First-principles data

crystal; case; functional; remark; harmonic frequency ω [cm-1]
hydroxylated (101) face of α-cristobalite SiO₂ with 4.9 OH nm⁻² present as single silanols; band of the O-H stretch of weakly hydrogen-bonded OH bonded to Hf and Si (one mode per cell) at the reacting site after the step O-HfBr3* + H2S → O-HfBr2(SH)* + HBr (earlier: HfBr4 binds at O-H and loses Br as HBr), A_cell = 1.6 nm²; HSE06-D3(BJ); "such values missed their lab check in r2SCAN+rVV10; the product may have lower forms"; 3694